| Compound | Space group | Case | Theory | Remark | Result | experimental value |
|---|---|---|---|---|---|---|
| CrMo8W2 | C2/m | (100) slab, t_film = 22.9 Å | r²SCAN | - | surface energy 3.71 J/m² | - |
| Cu2Ag5 | C2/m | neutral Ag self-interstitial, supercell size: 35 atoms, chemical potential limit: Cu-rich | r²SCAN | doubtful: a label or description may not fit the structure that was computed | defect formation energy 2.44 eV | - |
| Zn3CdMgTe5 | Cm | - | GGA-PBEsol | - | bulk modulus 45 GPa | - |
| NbY4N5 | I4 | (110) slab, t_film = 15.8 Å | LDA | - | work function 0.95 eV | - |
| Pd4ScBa2Sb3 | P-4m2 | - | vdW-DF3-opt1 | - | density of states within about 0.4 eV of the Fermi level 0.577 states/eV per atom | - |
| PbSnLa2O2 | P4mm | - | SevenNet-0 (machine-learned potential) | - | shear modulus (Hill average) 15.49 GPa; Young's modulus (Hill average) 42.26 GPa; energy of mixing from LaSnO and LaPbO in the P4/nmm structure 11.10 meV/atom; Poisson's ratio (Hill average) 0.364; longitudinal speed of sound in a polycrystal 3.175 km/s; transverse speed of sound in a polycrystal 1.468 km/s | - |
| FeSi2 | Cmce | - | LDA | doubtful: it includes the strain energy of another functional's geometry | energy of formation -0.61 eV per atom | formation enthalpy = -18.6 kcal/mol, or -0.269 eV/atom (298 K) |
| ordered Hf0.2Ti0.8C | R-3m | W-for-Hf substitution, 1 out of 4 | r²SCAN+SOC | - | density of states within about 0.4 eV of the Fermi level 0.168 states/eV per atom | - |
| Pd13Si2 | P-1 | Ge substituting for Si, 1 in 4 | r²SCAN | - | lattice constant a 5.019 Å; lattice constant b 6.481 Å; lattice constant c 7.450 Å; mean distance from the doped site to its 7 nearest neighbours 2.498 Å; change in volume per atom 0.359 % | - |
| Pt4Co5 | I4/mmm | (100) slab, t_film = 7.8 Å | r²SCAN | - | surface energy 2.22 J/m² | - |
| Sn2HfS2Te2Se2 | Cm | - | r²SCAN+D3(BJ) | doubtful: it includes the strain energy of another functional's geometry | energy of formation -0.72 eV per atom | - |
| PtRb3H5 | P4/mbm | neutral Rb vacancy (8-fold site), 36-atom supercell | HSE | - | calculated widest gap near the Fermi level 3.584 eV; calculated gap between filled and empty levels 0.035 eV; net spin moment of the cell 1 μB; largest spin moment on one atom 0.349 μB | - |
| GaAu2Y3Mg3 | P-62m | - | MACE-MPA-0 (machine-learned potential) | - | elastic constant C44 43.88 GPa; Poisson's ratio (Hill average) 0.323; longitudinal speed of sound in a polycrystal 3.956 km/s; transverse speed of sound in a polycrystal 2.023 km/s; elastic Debye temperature 236.8 K | - |
| Hg6CdZn3S2Te8 | Cm | - | Stillinger-Weber (force field) | - | volume 30.0 Å³ per atom | - |
| TiSe3 | P2_1/m | Te-for-Se substitution (site 3 of 3), 1 out of 24 | rVV10 | - | density of states within about 0.4 eV of the Fermi level 0.255 states/eV per atom | - |
| AuYSi | - | thin (001)-oriented layer, thickness: approx. 12 Å, indexing: ordered cell, substitution: La for outermost Y | GGA-PBEsol | - | work function 2.60 eV | - |
| Ir2Y5Sb | I4/mcm | La-for-Y substitution (3-fold site), 10% La substitution | HSE | - | density of states within about 0.4 eV of the Fermi level 0.673 states/eV per atom | - |
| CuNi2W | P4/mmm | - | HSE | doubtful: it includes the strain energy of another functional's geometry | energy of formation 0.14 eV per atom | - |
| TiS2 | I4_1/amd | Sn-for-Ti substitution, 1 out of 8 | GGA-PBEsol | - | calculated gap between filled and empty levels 0.000 eV | - |
| RhCo3 | P63/mmc | (0001) surface, 6.1 Å film | PBEsol+DMFT | - | largest lasting moment of a d shell in the paramagnet 1.141 μB; largest instantaneous moment of a d shell 1.754 μB; mass enhancement of the quasiparticles 2.627 | - |
| K4Tl3CsS4 | Pm | - | GGA-PBEsol | - | mean electron mass 0.67 electron masses | - |
| W2Mo2S7Te | Pm | Fe substituting for Mo (next to 5 S and 1 Te), 1 in 4 | GGA-PBEsol | - | net spin moment of the cell 2 μB; largest spin moment on one atom 1.995 μB | - |
| Ni2PdSi3 | P4mm | Al-for-Si substitution (site 1 of 6), 1 out of 24 | HSE | doubtful: it includes the strain energy of another functional's geometry | substitution energy -0.91 eV | - |
| Ni2CoRu | R-3m | (10-10) slab, t_film = 4.4 Å | HSE | - | density of states within about 0.2 eV of the Fermi level 0.383 states/eV per atom; spin polarisation near the Fermi level -17.74 %; largest spin moment on one atom 2.212 μB | - |
| AlCuF6 | R-3 | neutral Al vacancy, 32-atom supercell, referenced to the pure elements | MS-PBEl | doubtful: it includes the strain energy of another functional's geometry | defect formation energy 16.42 eV | - |
| HfPo | P6_3/mmc | (11-20) slab, t_film = 7.4 Å | HSE | doubtful: it includes the strain energy of another functional's geometry | surface energy 0.60 J/m² | - |
| CsLiCd3O4 | Cm | neutral Cd vacancy (site 1 of 3), 27-atom cell, from the pure elements | AM05 | doubtful: it includes the strain energy of another functional's geometry | defect formation energy 4.46 eV | - |
| In2Ba2O5 | P4/mmm | - | BEEF-vdW | - | energy of formation -2.10 eV per atom | - |
| tetragonal InTe | - | Nb-for-In substitution (10-fold site), 1 out of 16 | GGA-PBEsol | doubtful: the cell's symmetry or starting geometry may have kept it from a lower structure | substitution energy 1.76 eV | - |
| WO2 | Fm-3m | (110) slab, t_film = 13.8 Å | HSE | doubtful: it includes the strain energy of another functional's geometry | surface energy 0.21 J/m² | - |
| Pd2AuAgSn4 | P-3m1 | neutral Au vacancy, 32-atom cell, from the pure elements | r²SCAN | - | defect formation energy 1.07 eV | - |
| NbAsTe | C2/m | Mo-for-Nb substitution, 1 out of 10 | HSE | - | density of states within about 0.4 eV of the Fermi level 0.460 states/eV per atom | - |